Simulation summary

Within DFT-PBEsol, Ag2NiPd9 (P4/mmm) (under biaxial strain of -2% in the (001) plane) (remark: doubtful: the k-mesh, or the interpolation on it, may be too coarse) is found to have a maximum local spin moment of 0.774 μB. MnO6Pb2W (C2/m) (120-degree spiral spin configuration) was studied in LDA+U, where its maximum local spin moment equals 4.114 μB and its ΔE vs. the calculation with initially parallel spins equals -11.87 meV per Mn atom. Within rev-vdW-DF2, H2MnO2 (C2/m) (-2% biaxial strain in the (001) plane) is found to have a maximum local spin moment of 4.455 μB, a total energy per atom referenced to zero strain of 3.864 meV per atom and an average in-plane stress (tensile positive) of -3.239 GPa. Experimentally, unstrained H2MnO2 (trigonal, P-3m1) has an ordered moment of 4.9 μB (for Mn, 4.2 K). ErF8Li2Yb (I-4) was studied in DFT-PBEsol (remark: 4f moments left out), where its maximum local spin moment equals 2.909 μB. Within DFT-HSE06, Ag2Cs2MgMnS4 (C222) is found to have a maximum local spin moment of 4.442 μB and a 50th-percentile optical transition energy of 7.154 eV. Within DFT-HSE06, CdMn3Se2Te2 (R3m) (1 GPa) (remark: not the ground state) is found to have a maximum local spin moment of 4.657 μB. O4TaTi (C2/m) was studied in DFT-HSE06, where its maximum local spin moment equals 0.800 μB. Re3S3SeTe2 (Cm) was studied in sX-LDA (remark: doubtful), where its maximum local spin moment equals 1.292 μB. Within rMS-RPBEl, AuCrSe4 (P2/m) (up-up-down spin configuration) is found to have a maximum local spin moment of 3.012 μB and a total energy with respect to the solution started from parallel spins of -8.226 meV per Cr atom. Within DFT-r2SCAN, LiTl2CoF6 (C2/c) is found to have a maximum local spin moment of 3.210 μB. Within rev-vdW-DF2, FeGe2F6 (P-1) (-3% biaxial strain in the (001) plane, other dimensions held) is found to have a maximum local spin moment of 3.642 μB, a total energy per atom referenced to zero strain of 7.138 meV per atom and an average in-plane stress (tensile positive) of -1.785 GPa. Within r2SCAN+rVV10, GaO3V (P63/mmc) is found to have a maximum local spin moment of 1.862 μB. CoLi5O2Se (P4/mmm) was studied in DD-r2SCANH, where its maximum local spin moment equals 1.956 μB. AgF6HoRb2 (I4/m) was studied in DFT-PBEsol, where its maximum local spin moment equals 3.830 μB. Within DFT-HSE06, As2La2MnS2Zn (P-4m2) (biaxially strained by +1% in the (100) plane, cell otherwise fixed) is found to have a maximum local spin moment of 4.253 μB. FeIr2 (P-3m1) (FM configuration) was studied in DFT-r2SCAN, where its maximum local spin moment equals 3.103 μB. Within DFT-PBEsol, GaMg2NiO6 (R3) (in the Mg2PtGaO6 lattice) is found to have a maximum local spin moment of 0.253 μB. Within PBEsol+SOC, F6RaV (R-3m) is found to have a maximum local spin moment of 0.950 μB and a magnitude of the largest atomic orbital magnetic moment of 0.078 μB. Within DFT-r2SCAN, AsCrNi6 (P4/mmm) is found to have a maximum local spin moment of 2.923 μB. Within N12, C12H12Cl4CuN2 (P-1) is found to have a maximum local spin moment of 0.442 μB. Within PBEsol+U, thortveitite-type As2Mn2O7 (FM) is found to have a maximum local spin moment of 4.213 μB. Within DFT-HSE06, CaF12Ni4Sr (C2/m) (under biaxial strain of +2% in the (001) plane) is found to have a maximum local spin moment of 1.793 μB, a total energy per atom referenced to zero strain of 3.012 meV per atom and an average in-plane stress (tensile positive) of 1.978 GPa. C10H24N2NiO6 (C2) was studied in r2SCAN+SOC, where its maximum local spin moment equals 1.670 μB and its magnitude of the largest atomic orbital magnetic moment equals 0.074 μB. MnZrO3 (R3c) (+1.5% biaxial strain in the (0001) plane, other dimensions held) was studied in MS2, where its maximum local spin moment equals 4.457 μB. Within DFT (LDA), FePd4 (I4/m) (120-degree spiral spin configuration) is found to have a maximum local spin moment of 3.212 μB and an energy referenced to the calculation started from parallel spins of 58.21 meV per Fe atom. C10H14FeN4O12 (P-1) (at 4 GPa) was studied in mBJ, where its maximum local spin moment equals 3.738 μB. ordered Hf0.5Ti0.5Br3 (P-31m) (under biaxial strain of +4.5% in the (11-20) plane) was studied in DFT-PBEsol (remark: doubtful: the k-mesh, or the interpolation on it, may be too coarse), where its maximum local spin moment equals 0.721 μB. Within SCAN+rVV10, NiO8Re2 (P-3) (FM configuration) is found to have a maximum local spin moment of 1.700 μB. S2TbTl (R-3m) was studied in WC, where its maximum local spin moment equals 5.891 μB. Cl3Pu (P63/m) was studied in DFT-PBEsol, where its maximum local spin moment equals 5.002 μB. LaMn2SiN (Cmcm) (+1.5% uniaxial strain along [100]) was studied in MGGAC, where its maximum local spin moment equals 3.663 μB. CsOsF6 (R-3m) (-0.5% uniaxial strain along [1-100]) was studied in DD-RSH-CAM, where its maximum local spin moment equals 2.558 μB.